Computed values

Q: What does r2SCAN-D4//ωB97X-D3(BJ) give for the gas-phase dissociative ionization e⁻ + SnCl3(OtBu) → SnCl2(OtBu)⁺ + Cl + 2 e⁻ (remark: not checked against measurements)?
A: The thermochemical threshold Eth(0 K) is 11.54 eV.